Relaxed structures from a DFT study of interstitial O near the interface of Al2O3 on GaN(0001)

They can include metastable forms and reference structures, such as a clean host or a free molecule. Learned potentials proposed many of the starting structures, and made any amorphous part.

A periodic cell (Al52Ga75H4N75O80), relaxed in r2SCAN:
286
Lattice="11.4785 0 0 -0.4415 11.47 0 -0.3313 -0.3754 23.6772" pbc="T T T"
N 7.863 5.496 0.03
N 0.797 10.088 0.03
N 8.743 2.453 0.099
N 2.531 4.002 0.075
N 10.956 4.785 0.114
N 4.755 6.264 0.149
N 6.967 8.552 0.146
N 6.546 0.168 0.225
N 0.337 1.682 0.169
N 1.687 7.061 0.245
N 3.911 9.363 0.18
N 10.046 7.833 0.283
N 9.158 10.887 0.281
Ga 5.166 1.479 0.661
Ga 2.161 2.18 0.673
Ga 7.362 3.735 0.664
Ga 4.328 4.466 0.724
Ga 2.55 10.621 0.736
Ga 8.304 0.731 0.846
Ga 10.479 3.004 0.75
Ga 1.227 5.24 0.789
Ga 9.576 6.005 0.789
Ga 6.558 6.748 0.764
Ga 3.49 7.57 0.801
Ga 0.342 8.359 0.821
Ga 5.673 9.825 0.822
Ga 10.969 11.336 0.792
Ga 8.687 9.082 0.882
N 2.117 2.173 2.637
N 5.193 1.436 2.652
N 10.508 2.965 2.703
N 7.41 3.725 2.665
N 4.338 4.486 2.679
N 1.236 5.256 2.741
N 9.609 6.019 2.739
N 6.531 6.785 2.725
N 3.445 7.558 2.739
N 2.546 10.61 2.701
N 10.957 11.375 2.735
N 8.293 0.69 2.773
N 0.351 8.335 2.755
N 8.726 9.089 2.804
N 5.652 9.85 2.759
Ga 3.442 0.922 3.33
Ga 5.657 3.206 3.321
Ga 2.587 3.94 3.281
Ga 4.765 6.266 3.349
Ga 6.514 0.18 3.363
Ga 0.361 1.697 3.351
Ga 8.736 2.481 3.368
Ga 10.925 4.744 3.351
Ga 7.839 5.497 3.356
Ga 1.679 7.061 3.358
Ga 10.059 7.803 3.388
Ga 6.96 8.564 3.403
Ga 3.875 9.348 3.369
Ga 0.798 10.114 3.398
Ga 9.184 10.882 3.396
N 2.606 3.918 5.215
N 6.528 0.169 5.312
N 3.44 0.911 5.29
N 0.356 1.701 5.314
N 8.76 2.468 5.326
N 5.668 3.206 5.281
N 10.931 4.753 5.316
N 7.844 5.514 5.307
N 4.749 6.278 5.307
N 1.656 7.05 5.316
N 10.06 7.807 5.339
N 6.967 8.579 5.345
N 3.867 9.334 5.322
N 0.784 10.106 5.342
N 9.19 10.879 5.343
Ga 1.27 5.215 5.698
Ga 5.197 1.434 5.943
Ga 4.338 4.477 5.91
Ga -0.086 -0.077 5.993
Ga 8.296 0.679 5.959
Ga 2.124 2.178 5.959
Ga 10.524 2.973 5.992
Ga 7.423 3.731 5.951
Ga 9.601 6.03 5.973
Ga 6.52 6.789 5.952
Ga 3.42 7.548 5.963
Ga 0.335 8.325 5.995
Ga 8.742 9.092 5.979
Ga 5.634 9.859 5.957
Ga 2.549 10.612 5.972
O 1.643 4.826 7.487
N -0.091 -0.051 7.948
N 8.293 0.669 7.911
N 5.189 1.433 7.893
N 2.132 2.106 7.926
N 7.447 3.735 7.902
N 4.406 4.475 7.859
N 9.509 6.062 7.916
N 6.488 6.825 7.895
N 3.383 7.555 7.915
N 0.3 8.398 7.942
N 8.746 9.104 7.927
N 5.623 9.874 7.903
N 2.535 10.593 7.921
N 10.525 2.985 7.955
Ga 5.699 3.201 8.513
Ga 4.731 6.286 8.505
Ga 6.965 8.615 8.521
Ga 3.867 9.344 8.55
Ga 6.52 0.187 8.556
Ga 3.453 0.866 8.592
Ga 0.357 1.7 8.643
Ga 8.748 2.438 8.553
Ga 2.776 3.781 8.574
N 0.941 5.498 8.569
Ga 7.774 5.546 8.569
Ga 10.043 7.804 8.6
Ga 0.767 10.141 8.621
Ga 9.191 10.886 8.583
Ga 10.688 4.769 8.701
Ga 1.637 7.244 8.702
N 5.641 3.248 10.438
N 4.752 6.325 10.428
N 6.488 0.245 10.5
N 3.407 0.917 10.546
N 8.731 2.44 10.49
N 2.63 3.948 10.493
N 7.776 5.545 10.533
N 6.978 8.669 10.453
N 3.854 9.38 10.489
N 9.212 10.893 10.53
N 0.343 1.658 10.64
N 10.056 7.761 10.557
N 0.788 10.052 10.585
N 10.765 4.744 10.655
N 1.689 7.116 10.669
Ga 1.196 5.228 10.842
Ga 7.396 3.721 11.064
Ga 4.385 4.555 11.087
Ga 6.483 6.88 11.086
Ga 3.482 7.606 11.133
Ga 8.761 9.118 11.102
Ga 5.628 9.928 11.071
Ga 8.271 0.664 11.189
Ga 5.154 1.516 11.173
Ga 2.13 2.208 11.22
Ga 10.453 2.924 11.188
Ga 2.533 10.612 11.216
Ga -0.08 -0.178 11.309
Ga 9.489 6.039 11.323
Ga 0.31 8.281 11.306
H 8.295 0.597 12.722
O 1.102 5.024 12.758
O 6.57 7.409 12.847
O 4.812 1.926 12.949
O 7.327 3.372 12.887
O 4.788 4.781 12.924
O 3.894 7.523 12.921
O 9.06 8.979 12.934
O 5.332 10.015 12.887
O 1.847 2.453 13.055
O 10.398 2.975 13.117
O -0.259 10.716 13.103
O 2.551 10.842 13.099
O 8.993 6.15 13.163
O 0.197 7.87 13.197
Al 8.124 7.694 13.681
Al 5.611 3.305 13.751
Al 0.52 3.612 13.765
Al 5.29 8.403 13.824
Al 8.73 2.907 13.908
Al 4.038 6.068 13.927
Al 0.85 6.363 13.873
Al 4.163 10.919 13.944
Al 10.559 9.206 14.091
Al 1.128 11.149 14.308
Al 2.834 2.414 14.547
O 2.421 6.185 14.742
O 8.649 1.334 14.764
O -0.284 5.249 14.798
Al 9.336 5.752 14.925
O 6.956 8.633 14.875
O 5.535 0.48 15.026
O 4.122 3.601 14.998
O 4.246 9.44 14.981
O 5.074 6.86 15.087
O 9.633 7.641 15.117
O 0.419 0.798 15.175
O 3.044 0.755 15.226
O 6.654 2.984 15.238
O 8.98 4.03 15.197
O 0.709 9.645 15.242
O 9.438 10.254 15.234
Al 10.146 0.509 15.369
O 1.349 3.17 15.36
Al 7.023 1.18 15.606
O 7.525 5.951 15.675
Al 7.957 9.649 15.964
Al 6.496 7.324 16.144
Al 7.462 4.23 16.3
Al 4.498 0.849 16.508
Al 2.42 6.492 16.491
Al 0.62 1.981 16.633
Al -0.149 5.057 16.604
O 7.248 11.102 16.575
Al 4.349 3.971 16.727
Al 4.065 9.166 16.668
O 10.325 1.438 16.848
O 2.583 8.218 16.84
O 0.755 6.478 16.914
Al 0.98 9.11 16.891
O 9.742 5.828 16.955
Al 9.619 7.613 17.027
O 7.969 8.28 17.103
O 6.143 1.452 17.222
O 3.81 2.378 17.279
O 5.923 4.529 17.377
O 3.236 5.225 17.41
O 5.325 8.069 17.36
O 10.773 8.9 17.439
O -0.025 3.556 17.508
O 3.973 10.761 17.467
O 8.505 3.825 17.78
Al 9.566 2.466 18.03
Al 7.143 0.382 18.093
O 1.508 1.4 18.115
O 1.559 9.862 18.475
Al 9.065 5.363 18.695
O 8.494 1.2 18.768
Al 3.297 2.327 18.968
O 9.698 7.221 19.004
Al 5.069 7.683 19.071
Al 10.271 9.31 19.117
Al 1.531 -0.015 19.204
Al 5.893 4.641 19.204
O 2.132 3.685 19.34
O 5.905 10.8 19.259
O -0.63 11.025 19.306
Al 0.31 3.473 19.383
Al 2.925 5.328 19.364
O 4.646 6.016 19.428
O 3.744 8.818 19.428
O 8.682 10.127 19.354
Al 4.091 10.659 19.361
O 10.568 2.199 19.507
O 10.704 4.958 19.463
O 1.674 6.649 19.464
O 3.393 0.61 19.6
Al 9.863 0.506 19.678
O 4.806 3.272 19.668
O 7.537 5.214 19.704
Al 1.942 8.451 19.65
Al -0.192 6.669 19.812
O 6.502 8.095 19.937
Al 7.113 9.689 19.862
O 0.114 8.508 20.078
O 1.579 -0.277 21.134
O 6.734 2.081 21.328
O 0.54 3.622 21.309
O 3.042 5.137 21.297
O 3.98 10.626 21.321
O 9.326 0.629 21.412
O 3.403 2.288 21.547
Al 5.242 2.935 21.545
O 5.808 4.769 21.52
O 2.039 8.655 21.471
O 8.962 3.856 21.576
Al 7.605 5.132 21.642
O 10.79 6.324 21.557
O 7.241 9.76 21.634
Al 3.166 0.459 21.668
O 8.024 6.921 21.723
O 4.832 7.646 21.736
O 10.026 9.266 21.736
Al 0.475 9.595 21.76
Al 8.348 2.131 21.887
Al 2.236 3.645 21.862
Al 10.609 4.522 21.902
Al 6.634 8.07 21.885
Al 4.481 5.898 21.963
Al 3.667 9.007 22.003
Al 9.631 7.528 22.135
Al 8.764 10.479 22.139
H -0.025 1.279 22.825
H 6.253 -0.24 22.881
H 1.349 6.711 22.901
N 3.1 0.503 23.639
N 5.27 2.857 23.633

A periodic cell (Al52Ga75H4N75O80), relaxed in r2SCAN:
286
Lattice="11.4785 0 0 -0.4415 11.47 0 -0.3313 -0.3754 23.6772" pbc="T T T"
N 7.872 5.499 0.034
N 0.801 10.091 0.032
N 8.752 2.459 0.107
N 2.534 4.008 0.077
N 10.963 4.788 0.12
N 6.973 8.556 0.145
N 6.551 0.176 0.223
N 0.343 1.691 0.187
N 4.76 6.267 0.157
N 1.692 7.065 0.246
N 3.915 9.37 0.18
N 10.052 7.832 0.288
N 9.164 10.89 0.281
Ga 5.168 1.485 0.663
Ga 2.166 2.195 0.694
Ga 7.365 3.739 0.666
Ga 4.325 4.47 0.738
Ga 2.553 10.63 0.736
Ga 8.311 0.734 0.846
Ga 10.485 3.013 0.768
Ga 1.232 5.245 0.798
Ga 9.585 6.004 0.802
Ga 6.567 6.752 0.764
Ga 3.494 7.577 0.803
Ga 0.349 8.361 0.826
Ga 5.68 9.831 0.816
Ga 10.975 11.34 0.795
Ga 8.694 9.085 0.882
N 5.195 1.443 2.652
N 2.121 2.201 2.663
N 10.515 2.978 2.723
N 7.411 3.729 2.665
N 4.328 4.492 2.697
N 1.241 5.267 2.743
N 6.546 6.79 2.724
N 3.455 7.57 2.737
N 2.549 10.626 2.7
N 10.965 11.38 2.738
N 8.302 0.694 2.773
N 9.625 6.013 2.756
N 0.361 8.337 2.759
N 8.738 9.091 2.805
N 5.665 9.858 2.751
Ga 3.443 0.939 3.335
Ga 5.657 3.214 3.32
Ga 2.573 3.974 3.337
Ga 4.776 6.277 3.342
Ga 6.519 0.188 3.358
Ga 0.365 1.702 3.359
Ga 8.738 2.486 3.367
Ga 10.956 4.752 3.392
Ga 7.849 5.497 3.356
Ga 1.691 7.059 3.369
Ga 10.07 7.802 3.391
Ga 6.97 8.571 3.399
Ga 3.884 9.365 3.356
Ga 0.806 10.117 3.398
Ga 9.192 10.884 3.396
N 6.529 0.183 5.305
N 3.433 0.938 5.296
N 0.356 1.699 5.322
N 8.752 2.465 5.322
N 5.667 3.214 5.278
N 2.578 3.976 5.288
N 7.854 5.508 5.309
N 4.772 6.293 5.293
N 1.691 7.064 5.308
N 10.074 7.795 5.345
N 6.982 8.589 5.341
N 3.884 9.372 5.303
N 0.792 10.106 5.344
N 9.199 10.876 5.345
N 10.964 4.75 5.368
Ga 5.196 1.445 5.941
Ga 4.353 4.498 5.907
Ga 1.27 5.27 5.91
Ga 6.538 6.798 5.941
Ga 3.459 7.585 5.931
Ga 5.65 9.873 5.95
Ga -0.076 -0.082 5.996
Ga 8.297 0.672 5.953
Ga 2.116 2.208 5.965
Ga 10.512 2.958 5.991
Ga 7.421 3.728 5.954
Ga 9.609 6.016 5.976
Ga 0.359 8.315 5.98
Ga 8.761 9.085 5.98
Ga 2.556 10.631 5.967
N 4.441 4.505 7.845
N 1.691 5.384 7.812
N 8.282 0.621 7.904
N 5.177 1.442 7.89
N 2.1 2.213 7.929
N 10.458 2.886 7.947
N 7.444 3.718 7.911
N 9.507 6.022 7.92
N 6.523 6.839 7.882
N 3.513 7.65 7.872
N 0.356 8.295 7.936
N 8.787 9.072 7.929
N 5.658 9.892 7.894
N 2.536 10.631 7.917
N -0.066 -0.088 7.952
Ga 5.681 3.207 8.514
Ga 2.746 3.928 8.538
Ga 4.77 6.316 8.485
Ga 6.99 8.623 8.517
Ga 3.904 9.405 8.541
Ga 6.507 0.19 8.558
Ga 3.421 0.927 8.58
Ga 0.35 1.683 8.649
Ga 8.693 2.366 8.561
Ga 7.75 5.541 8.57
Ga 1.791 7.182 8.58
Ga 10.078 7.751 8.604
Ga 0.789 10.085 8.609
Ga 9.205 10.861 8.582
Ga 10.44 4.606 8.769
O 0.674 5.168 8.83
N 5.62 3.243 10.44
N 4.755 6.323 10.409
N 6.978 8.665 10.45
N 6.466 0.238 10.501
N 3.385 0.922 10.534
N 8.699 2.401 10.5
N 2.611 3.97 10.486
N 7.753 5.532 10.534
N 3.849 9.379 10.48
N 9.21 10.874 10.527
N 0.331 1.634 10.642
N 1.705 7.045 10.551
N 10.054 7.725 10.554
N 0.791 10.012 10.571
N 10.68 4.679 10.709
Ga 1.134 5.195 10.863
Ga 7.377 3.704 11.064
Ga 4.365 4.558 11.078
Ga 6.472 6.879 11.083
Ga 3.473 7.592 11.098
Ga 8.768 9.097 11.094
Ga 5.62 9.919 11.075
Ga 8.25 0.626 11.2
Ga 5.131 1.512 11.172
Ga 2.117 2.223 11.197
Ga 10.419 2.857 11.229
Ga 0.332 8.223 11.246
Ga 2.527 10.609 11.203
Ga 9.456 6.021 11.346
Ga -0.517 11.258 11.299
H 8.276 0.538 12.732
O 1.072 5.014 12.761
O 6.551 7.415 12.842
O 7.318 3.358 12.887
O 4.782 4.78 12.919
O 3.87 7.52 12.897
O 9.059 8.96 12.927
O 5.312 10.021 12.887
O 4.785 1.922 12.956
O 1.841 2.451 13.036
O 10.389 2.935 13.15
O -0.264 10.7 13.096
O 2.539 10.836 13.083
O 8.965 6.143 13.177
O 0.211 7.845 13.151
Al 8.105 7.693 13.68
Al 5.604 3.301 13.752
Al 0.516 3.591 13.772
Al 5.267 8.411 13.817
Al 8.711 2.902 13.928
Al 4.031 6.072 13.911
Al 0.84 6.353 13.878
Al 4.142 10.935 13.949
Al 10.559 9.187 14.075
Al 1.122 11.123 14.297
Al 2.851 2.392 14.513
O 2.418 6.175 14.734
O 8.648 1.323 14.766
O -0.289 5.239 14.807
Al 9.329 5.753 14.935
O 6.95 8.636 14.87
O 5.545 0.476 15.026
O 4.127 3.587 14.994
O 4.229 9.446 14.978
O 5.062 6.871 15.074
O 9.642 7.638 15.113
O 3.068 0.733 15.202
O 0.432 0.773 15.182
O 6.662 2.979 15.233
O 8.971 4.033 15.205
O 0.705 9.611 15.226
O 9.437 10.249 15.222
O 1.366 3.144 15.348
Al 10.154 0.504 15.363
Al 7.029 1.173 15.61
O 7.515 5.953 15.68
Al 7.958 9.649 15.957
Al 6.487 7.329 16.137
Al 7.455 4.229 16.304
Al 4.507 0.847 16.508
Al 2.423 6.493 16.482
Al 0.632 1.98 16.628
Al -0.151 5.072 16.613
O 7.251 11.098 16.58
Al 4.34 3.965 16.722
Al 4.064 9.171 16.666
O 10.331 1.453 16.833
O 2.59 8.215 16.838
O 0.751 6.505 16.895
Al 0.974 9.087 16.883
O 9.737 5.833 16.957
Al 9.616 7.619 17.027
O 7.966 8.281 17.096
O 6.149 1.452 17.223
O 3.811 2.371 17.28
O 5.916 4.522 17.374
O 3.228 5.221 17.402
O 5.324 8.071 17.357
O 10.766 8.908 17.438
O -0.004 3.565 17.501
O 3.979 10.762 17.47
O 8.505 3.827 17.781
Al 9.567 2.467 18.024
Al 7.147 0.381 18.096
O 1.511 1.398 18.113
O 1.556 9.855 18.466
Al 9.064 5.366 18.697
O 8.501 1.199 18.763
Al 3.301 2.326 18.97
O 9.696 7.225 19.005
Al 5.07 7.684 19.069
Al 10.272 9.314 19.118
Al 1.535 -0.018 19.198
Al 5.892 4.641 19.201
O 2.138 3.685 19.342
O 5.909 10.804 19.264
O -0.627 11.028 19.307
Al 0.315 3.478 19.379
Al 2.925 5.33 19.364
O 4.647 6.016 19.419
O 3.746 8.82 19.43
O 8.684 10.13 19.358
Al 4.094 10.661 19.365
O 10.572 2.204 19.499
O 10.709 4.964 19.451
O 1.673 6.649 19.458
O 3.394 0.609 19.601
Al 1.942 8.452 19.648
Al 9.868 0.511 19.68
O 4.811 3.27 19.671
O 7.536 5.215 19.704
Al -0.194 6.671 19.814
O 6.502 8.098 19.936
Al 7.116 9.69 19.865
O 0.114 8.509 20.078
O 1.581 -0.278 21.134
O 6.739 2.087 21.339
O 0.542 3.627 21.308
O 3.046 5.141 21.298
O 3.981 10.629 21.324
O 9.331 0.634 21.413
O 3.405 2.29 21.549
Al 5.245 2.94 21.55
O 5.81 4.774 21.525
O 2.041 8.653 21.47
O 8.968 3.86 21.577
Al 7.608 5.134 21.644
O 10.791 6.322 21.558
O 7.245 9.762 21.635
Al 3.165 0.462 21.672
O 8.027 6.923 21.723
O 4.834 7.646 21.738
O 10.029 9.265 21.739
Al 0.478 9.595 21.762
Al 8.354 2.136 21.895
Al 2.239 3.648 21.864
Al 10.614 4.522 21.913
Al 6.637 8.071 21.885
Al 4.482 5.899 21.973
Al 3.668 9.008 22.003
Al 9.634 7.528 22.14
Al 8.769 10.481 22.14
H -0.014 1.294 22.843
H 6.257 -0.228 22.879
H 1.354 6.714 22.903
N 3.099 0.514 23.645
N 5.27 2.866 23.639

A periodic cell (Al52Ga75H4N75O80), relaxed in r2SCAN:
286
Lattice="11.4785 0 0 -0.4415 11.47 0 -0.3313 -0.3754 23.6772" pbc="T T T"
N 7.848 5.496 0.021
N 0.789 10.089 0.03
N 8.727 2.451 0.09
N 2.521 4.004 0.078
N 10.944 4.785 0.107
N 6.958 8.554 0.146
N 6.532 0.171 0.225
N 0.334 1.679 0.166
N 4.744 6.264 0.151
N 1.678 7.062 0.243
N 3.901 9.367 0.183
N 10.039 7.838 0.277
N 9.15 10.887 0.281
Ga 5.154 1.482 0.666
Ga 2.152 2.187 0.687
Ga 10.466 2.996 0.73
Ga 7.349 3.736 0.659
Ga 4.312 4.469 0.735
Ga 2.54 10.626 0.74
Ga 8.293 0.729 0.842
Ga 1.215 5.242 0.785
Ga 9.56 6.01 0.772
Ga 6.547 6.75 0.762
Ga 3.48 7.573 0.8
Ga 0.334 8.36 0.818
Ga 5.665 9.827 0.822
Ga 10.962 11.335 0.794
Ga 8.679 9.082 0.881
N 5.177 1.441 2.657
N 2.105 2.192 2.656
N 10.488 2.946 2.677
N 7.39 3.726 2.66
N 4.311 4.491 2.696
N 1.215 5.261 2.737
N 9.584 6.028 2.715
N 6.518 6.789 2.722
N 3.438 7.566 2.737
N 2.534 10.621 2.706
N 10.95 11.373 2.737
N 8.28 0.684 2.768
N 0.343 8.336 2.753
N 8.719 9.089 2.804
N 5.644 9.853 2.758
Ga 3.426 0.934 3.343
Ga 5.638 3.212 3.326
Ga 2.558 3.961 3.316
Ga 10.887 4.733 3.299
Ga 7.824 5.498 3.349
Ga 6.5 0.183 3.362
Ga 0.347 1.697 3.351
Ga 8.716 2.477 3.356
Ga 4.755 6.274 3.352
Ga 1.673 7.065 3.352
Ga 10.053 7.799 3.384
Ga 6.952 8.567 3.402
Ga 3.866 9.358 3.367
Ga 0.79 10.112 3.405
Ga 9.175 10.882 3.395
N 10.854 4.719 5.224
N 6.51 0.177 5.31
N 3.415 0.939 5.305
N 0.347 1.696 5.314
N 8.725 2.455 5.311
N 5.637 3.22 5.286
N 2.551 3.975 5.284
N 7.826 5.513 5.3
N 4.748 6.29 5.307
N 1.669 7.051 5.308
N 10.066 7.796 5.338
N 6.967 8.584 5.345
N 3.863 9.356 5.318
N 9.187 10.875 5.343
N 0.781 10.095 5.351
Ga 1.169 5.241 5.674
Ga 5.182 1.445 5.949
Ga 7.402 3.73 5.945
Ga 4.318 4.5 5.929
Ga 11.392 -0.085 5.994
Ga 8.282 0.67 5.955
Ga 2.099 2.212 5.984
Ga 10.491 2.953 5.965
Ga 9.59 6.014 5.952
Ga 6.519 6.794 5.95
Ga 3.431 7.568 5.957
Ga 0.347 8.305 6.001
Ga 8.75 9.084 5.976
Ga 5.634 9.866 5.956
Ga 2.543 10.628 5.977
O 0.621 5.108 7.448
N 8.287 0.64 7.906
N 5.179 1.445 7.898
N 2.108 2.222 7.949
N 10.471 2.89 7.933
N 7.436 3.728 7.896
N 4.386 4.503 7.867
N 9.522 6.038 7.909
N 6.519 6.827 7.893
N 3.471 7.625 7.901
N 8.783 9.084 7.926
N 5.654 9.887 7.901
N 2.539 10.632 7.928
N -0.063 -0.087 7.952
N 0.366 8.3 7.958
Ga 5.677 3.22 8.51
Ga 4.761 6.308 8.506
Ga 6.991 8.617 8.518
Ga 6.516 0.195 8.556
Ga 3.427 0.927 8.595
Ga 0.357 1.681 8.645
Ga 8.711 2.402 8.55
Ga 10.656 4.675 8.613
N 1.523 5.341 8.568
Ga 7.784 5.535 8.566
Ga 10.075 7.772 8.598
Ga 3.898 9.395 8.55
Ga 0.792 10.093 8.622
Ga 9.205 10.874 8.579
Ga 2.739 3.904 8.666
Ga 1.77 7.205 8.707
N 5.661 3.253 10.434
N 4.784 6.325 10.432
N 6.503 0.248 10.5
N 3.413 0.923 10.549
N 8.743 2.434 10.487
N 10.825 4.729 10.548
N 7.806 5.534 10.529
N 7.004 8.667 10.45
N 3.877 9.389 10.493
N 9.231 10.887 10.526
N 0.367 1.649 10.643
N 2.682 3.938 10.616
N 10.086 7.75 10.553
N 0.81 10.035 10.587
N 1.734 7.1 10.676
Ga 1.228 5.217 10.863
Ga 7.411 3.714 11.064
Ga 4.424 4.558 11.122
Ga 6.517 6.876 11.086
Ga 3.521 7.611 11.141
Ga 8.789 9.11 11.097
Ga 5.655 9.928 11.069
Ga 8.288 0.658 11.189
Ga 5.167 1.522 11.166
Ga 10.474 2.917 11.16
Ga 2.552 10.616 11.218
Ga 2.152 2.205 11.264
Ga 9.528 6.021 11.29
Ga 0.344 8.264 11.299
Ga -0.501 11.285 11.304
H 8.319 0.587 12.721
O 1.05 5.027 12.76
O 6.605 7.398 12.848
O 4.833 1.929 12.937
O 7.334 3.367 12.887
O 3.924 7.524 12.928
O 9.088 8.977 12.929
O 5.368 10.004 12.886
O 4.832 4.795 12.953
O 1.826 2.442 13.096
O 10.39 2.992 13.089
O 9.035 6.136 13.142
O -0.238 10.727 13.101
O 2.574 10.853 13.106
O 0.219 7.878 13.198
Al 8.162 7.686 13.677
Al 5.616 3.302 13.755
Al 0.499 3.614 13.775
Al 5.325 8.392 13.826
Al 8.733 2.9 13.898
Al 4.052 6.072 13.938
Al 0.843 6.365 13.882
Al 4.192 10.896 13.93
Al 10.582 9.22 14.081
Al 1.14 11.173 14.315
Al 2.803 2.43 14.593
O 2.425 6.181 14.735
O 8.644 1.331 14.762
O -0.288 5.243 14.805
Al 9.343 5.737 14.918
O 6.974 8.625 14.871
O 5.518 0.483 15.022
O 4.111 3.601 15.004
O 4.269 9.431 14.978
O 5.088 6.859 15.097
O 9.638 7.626 15.109
O 0.403 0.811 15.173
O 6.648 2.982 15.243
O 8.985 4.015 15.196
O 0.717 9.664 15.243
O 9.444 10.247 15.231
O 3.012 0.772 15.255
Al 10.136 0.505 15.374
O 1.319 3.191 15.39
Al 7.013 1.177 15.603
O 7.535 5.942 15.668
Al 7.964 9.644 15.963
Al 6.511 7.32 16.147
Al 7.465 4.224 16.301
Al 4.484 0.845 16.507
Al 2.419 6.486 16.489
Al 0.601 1.972 16.646
Al -0.149 5.036 16.607
O 7.246 11.097 16.569
Al 4.353 3.97 16.731
Al 4.07 9.159 16.662
O 2.58 8.216 16.831
O 10.312 1.415 16.864
O 0.759 6.452 16.919
Al 0.986 9.126 16.89
O 9.745 5.818 16.96
Al 9.628 7.603 17.02
O 7.978 8.272 17.099
O 6.134 1.443 17.218
O 3.805 2.379 17.282
O 5.926 4.53 17.379
O 3.24 5.225 17.41
O 5.332 8.069 17.361
O 10.781 8.891 17.434
O -0.06 3.538 17.524
O 3.966 10.754 17.462
O 8.5 3.82 17.783
Al 9.565 2.465 18.037
Al 7.139 0.377 18.09
O 1.499 1.399 18.121
O 1.559 9.864 18.478
Al 9.062 5.36 18.696
O 8.484 1.199 18.772
Al 3.287 2.328 18.969
O 9.699 7.221 19.003
Al 5.065 7.683 19.07
Al 10.265 9.301 19.112
Al 1.524 -0.016 19.209
Al 5.887 4.644 19.207
O 2.12 3.686 19.335
O 8.674 10.122 19.345
O 5.898 10.797 19.255
O -0.637 11.018 19.304
Al 0.3 3.466 19.395
Al 2.92 5.325 19.363
O 4.64 6.018 19.43
O 3.739 8.816 19.427
Al 4.082 10.657 19.358
O 10.56 2.19 19.52
O 10.696 4.954 19.476
O 1.671 6.648 19.465
O 3.387 0.61 19.599
Al 9.854 0.497 19.676
O 4.793 3.278 19.667
O 7.532 5.217 19.703
Al 1.937 8.45 19.652
Al -0.194 6.667 19.814
O 6.495 8.095 19.939
Al 7.107 9.688 19.863
O 0.11 8.507 20.078
O 1.571 -0.274 21.136
O 6.718 2.082 21.325
O 0.533 3.619 21.313
O 3.035 5.134 21.297
O 3.971 10.627 21.322
O 9.313 0.625 21.408
O 3.392 2.288 21.546
Al 5.229 2.938 21.544
O 5.799 4.77 21.516
O 2.033 8.656 21.472
O 8.951 3.855 21.572
Al 7.596 5.133 21.64
O 10.786 6.327 21.559
O 7.235 9.76 21.633
Al 3.158 0.46 21.672
O 8.017 6.923 21.721
O 4.824 7.646 21.74
O 10.019 9.269 21.731
Al 0.468 9.595 21.759
Al 8.334 2.129 21.879
Al 2.228 3.645 21.868
Al 10.599 4.522 21.895
Al 6.627 8.07 21.885
Al 4.471 5.898 21.965
Al 3.66 9.008 22.006
Al 9.624 7.532 22.13
Al 8.757 10.479 22.141
H -0.01 1.27 22.822
H 6.235 -0.234 22.88
H 1.341 6.713 22.899
N 3.088 0.508 23.645
N 5.254 2.862 23.636
